Computed values

## amorphous InGaZnO4 (cooled at 3 K/ps), In atom (bonded to 6 O; 2.96 Å from the defect) at interstitial H (charge -1; as a hydroxyl; nearest metals Ga at 2.3 Å, Zn at 2.5 Å, Zn at 2.6 Å, In at 3.0 Å and Zn at 3.1 Å)
r²SCAN results
remark: such values missed their lab check, which had only other elements; a learned potential made the glass; it may ionize in a larger cell; metals trap two of the electrons, and in HSE06 such forms are almost never as stable as charge +1
quadrupole coupling constant C_Q of ¹¹⁵In: -246 MHz
ηQ: 0.57